DFT results

* Pd4ZrHf3Ge4 (Pm, No. 6): DFT-PBEsol transverse speed of sound in a polycrystal 2.753 km/s, elastic Debye temperature 358.9 K
* ZnBeCu4Ge2Se6Te2 (Pm, No. 6): PET-MAD-S 1.6 (machine-learned potential) transverse speed of sound in a polycrystal 2.226 km/s, elastic Debye temperature 262.8 K
* NbTa3Ga4O16 (C2, No. 5): MACE-MPA-0 (machine-learned potential) transverse speed of sound in a polycrystal 3.230 km/s, elastic Debye temperature 483.7 K
* CrCuSrAs2 (I-4m2, No. 119): DFT-PBEsol transverse speed of sound in a polycrystal 2.164 km/s, elastic Debye temperature 267.8 K
* Ni2Ti3HfSi4 (Amm2, No. 38): MACE-MPA-0 (machine-learned potential) transverse speed of sound in a polycrystal 3.666 km/s, elastic Debye temperature 500.9 K
* Zr5Te2S2 (C2/m, No. 12): PET-OMat-S (machine-learned potential) transverse speed of sound in a polycrystal 2.488 km/s, elastic Debye temperature 291.2 K
* Ba4Zn3AgPb4 (Imm2): SevenNet-l3i5 (machine-learned potential) transverse speed of sound in a polycrystal 1.338 km/s, elastic Debye temperature 137.3 K
* SrAs2Se3S (P1, No. 1): MACE-MPA-0 (machine-learned potential) transverse speed of sound in a polycrystal 1.435 km/s, elastic Debye temperature 154.0 K
* Ta2Sc4BC3 (P1, No. 1): DFT-r2SCAN transverse speed of sound in a polycrystal 3.940 km/s, elastic Debye temperature 525.2 K
* RhNi5MnTa (Pmmm, No. 47): MACE-MPA-0 (machine-learned potential) transverse speed of sound in a polycrystal 3.094 km/s, elastic Debye temperature 443.5 K
* SiCO4 (P1): SevenNet-0 (machine-learned potential) transverse speed of sound in a polycrystal 3.932 km/s, elastic Debye temperature 562.9 K
* Cu2Pt6Ca3Ba (R3m, No. 160): SevenNet-0 (machine-learned potential) transverse speed of sound in a polycrystal 1.708 km/s, elastic Debye temperature 213.6 K
* Cu2Sr3BaO6 (C2, No. 5): MACE-MPA-0 (machine-learned potential) transverse speed of sound in a polycrystal 3.032 km/s, elastic Debye temperature 401.8 K
* K4Ag2SbBi (Amm2, No. 38): DFT-PBEsol transverse speed of sound in a polycrystal 1.474 km/s, elastic Debye temperature 151.1 K
* RuMoGe2 (P2_1, No. 4): PET-OMAD-S (machine-learned potential) transverse speed of sound in a polycrystal 3.118 km/s, elastic Debye temperature 423.9 K
* Sc2ZrNiCu2Al2Ga (Amm2): PET-OMat-S (machine-learned potential) (remark: doubtful: it relaxed to a cell whose proportions differ from the given one's by over 8%) transverse speed of sound in a polycrystal 2.860 km/s, elastic Debye temperature 374.8 K
* Au2Ag8InSn (P-1): PET-MAD-S 1.6 (machine-learned potential) transverse speed of sound in a polycrystal 1.298 km/s, elastic Debye temperature 165.8 K
* Sn2BaO3 (C2/c, No. 15): DFT-PBEsol transverse speed of sound in a polycrystal 1.778 km/s, elastic Debye temperature 217.2 K
* ZnSr2NAs (P2_1/m, No. 11): DFT-PBEsol transverse speed of sound in a polycrystal 2.638 km/s, elastic Debye temperature 310.5 K
* LuSc5Ru4Al2 (I4/mmm): PET-OMAD-S (machine-learned potential) transverse speed of sound in a polycrystal 2.951 km/s, elastic Debye temperature 378.7 K
* CuAg3Cd2Si2Te8 (C2): PET-OMat-S (machine-learned potential) transverse speed of sound in a polycrystal 1.663 km/s, elastic Debye temperature 176.0 K
* Ga3AlCo2 (Pn-3m, No. 224): PET-OMat-S (machine-learned potential) transverse speed of sound in a polycrystal 2.353 km/s, elastic Debye temperature 318.5 K
* Fe6MnCo2 (R-3): PET-OMat-S (machine-learned potential) transverse speed of sound in a polycrystal 3.237 km/s, elastic Debye temperature 475.2 K
* Zn2AlIr6Nb3Ca3 (F222, No. 22): MACE-MPA-0 (machine-learned potential) transverse speed of sound in a polycrystal 1.810 km/s, elastic Debye temperature 225.7 K
* BiAu2Pt2Ba2AsSb2 (Pm, No. 6): PET-OMat-S (machine-learned potential) transverse speed of sound in a polycrystal 1.606 km/s, elastic Debye temperature 181.6 K
* Cu2Pt2Zr3Hf5 (Cm, No. 8): MACE-MPA-0 (machine-learned potential) transverse speed of sound in a polycrystal 2.066 km/s, elastic Debye temperature 256.9 K
* Zn2Cd8SeS7Te2 (C2, No. 5): Stillinger-Weber (force field) transverse speed of sound in a polycrystal 2.494 km/s, elastic Debye temperature 280.3 K
* Na2AgTl3S6 (C2/m): DFT-r2SCAN transverse speed of sound in a polycrystal 1.675 km/s, elastic Debye temperature 200.9 K
* CuCoK8P4 (P2/m, No. 10): MACE-MPA-0 (machine-learned potential) transverse speed of sound in a polycrystal 2.049 km/s, elastic Debye temperature 210.3 K
* CaFeSn3 (I4mm): DFT-PBEsol transverse speed of sound in a polycrystal 1.661 km/s, elastic Debye temperature 194.6 K
* Mn3ScS4 (Pm-3m, No. 221): PET-OMat-S (machine-learned potential) (remark: not the ground state) transverse speed of sound in a polycrystal 3.266 km/s, elastic Debye temperature 418.8 K
* NaKRb2Cs2As2 (P3m1, No. 156): PET-OMat-S (machine-learned potential) transverse speed of sound in a polycrystal 1.258 km/s, elastic Debye temperature 120.1 K